DFT results

compound & symmetry & case & measured & method & remark & surface energy [J/m²] \\
\hline
hexagonal close-packed ruthenium(10-10) surface & - & 18.6 Å thick & - & MACE-MPA-0 (machine-learned potential) & - & 2.87 \\
TiSi2-type titanium digermanide(010) surface & - & 8.5 Å thick & - & PET-OMat-S (machine-learned potential) & - & 1.26 \\
IrPdGe & P4/nmm & (100) surface, 7.8 Å film & - & r2SCAN meta-GGA & doubtful: it includes the strain energy of another functional's geometry & 1.53 \\
ordered Sn0.5Ge0.5O2(010) surface & Cmmm & 13.1 Å thick & - & MACE-MPA-0 (machine-learned potential) & - & 1.02 \\
quaternary Heusler VFeCoAl & F-43m & (110) surface, 6.0 Å film & - & GGA-PBEsol & - & 2.63 \\
breithauptite (NiSb) & P63/mmc & (10-10) surface, 3.4 Å film & - & PET-OMat-S (machine-learned potential) & - & 0.82 \\
fcc cobalt(111) surface & - & 16.0 Å thick & Co (Fm-3m): mean surface energy 2.282 J/m² (high temperature, near melting point) & GGA-PBE & doubtful: it includes the strain energy of another functional's geometry & 2.08 \\
chalcopyrite magnesium germanium phosphide(110) surface & - & 4.1 Å thick & - & rev-vdW-DF2 & doubtful: it includes the strain energy of another functional's geometry & 0.77 \\
CrB-type calcium monosilicide(001) surface & - & 7.7 Å thick & - & PET-OMAD-S (machine-learned potential) & - & 0.90 \\
ordered PtGe0.5Si0.5(100) surface & Pmma & 5.0 Å thick & - & revPBE & doubtful: it includes the strain energy of another functional's geometry & 0.42 \\
HfCu(110) surface & Pm-3m & 9.0 Å thick & - & GGA-PBE & doubtful: it includes the strain energy of another functional's geometry & 1.75 \\
δ′-dititanium nitride(001) surface & - & 6.6 Å thick & - & r2SCAN meta-GGA & doubtful: it includes the strain energy of another functional's geometry & 2.00 \\